CuAuSe2 (space group P4_2/mmc, No. 131), no spin | r²SCAN+rVV10 | atomic volume: 22 Å3/atom
GeSi (space group R-3m, No. 166) | r²SCAN+rVV10 | bulk modulus: 86 GPa
CoMnO3(OH) (space group Pc, No. 7) | r²SCAN+rVV10 | maximum on-site magnetic moment: 2.35 Bohr magnetons | Js: 0.00 T | energy advantage of parallel spin alignment over the best alternative arrangement: -48 meV per magnetic atom
YMnCoSi2 (space group P4/nmm, No. 129), double counting: fixed, bands: r2scan, kelvin: 600 | r²SCAN+DMFT at 600 K with a fixed double counting | share of the density of states projected onto magnetic ions at the poorer gap edge in dynamical mean-field theory (0 if there is no gap or a wide band sets it): 0.00 %
Cd2Ga3P3Se2 (space group Pca2_1, No. 29) | r²SCAN+rVV10 | calculated energy band gap: 1.5 eV
ScV2Re3C4 (space group P6_3/mmc, No. 194) | r²SCAN | crystal density: 11.43 g/cc | decomposition energy (negative if stable): 114 meV/atom | cohesive energy Ec: 6.92 eV/atom | Fermi-level density of states: 0.36 per eV per atom
MnGa2Si3 (space group Cm, No. 8) | r²SCAN | crystal density: 5.00 g/cc | decomposition energy (negative if stable): 99 meV/atom | cohesive energy Ec: 3.84 eV/atom | Fermi-level density of states: 0.31 per eV per atom
LaNi2Ag3Sb4 (space group Cm, No. 8), no spin | r²SCAN+rVV10 | E_form: -0.3 eV/atom
BaSr2Be6Al3As9 (space group P6_3, No. 173) | HSE | calculated energy band gap: 0.6 eV
Cs2SiP2 (space group Ibam, No. 72) | HSE | calculated energy band gap: 2.0 eV
La4NiMn3O12 (space group R-3, No. 148) | r²SCAN+U | crystal density: 6.80 g/cc | decomposition energy (negative if stable): 2 meV/atom
LiAgFe2Te4 (space group I-4, No. 82) | HSE | calculated energy band gap: 1.3 eV
Y2CuFeO5 (space group Pmn2_1, No. 31) | HSE | E_form: -2.6 eV/atom
LaBiZnO4 (space group P2_12_12_1, No. 19) | r²SCAN+rVV10 | crystal density: 7.05 g/cc | decomposition energy (negative if stable): 93 meV/atom | cohesive energy Ec: 5.07 eV/atom
TaReOsAl (space group F-43m), (210) surface | r²SCAN | surface energy per unit area: 3.2 J/m²
Sr2TiSiO6 (space group C2, No. 5) | r²SCAN | magnetization M: 0.0 μ_B/atom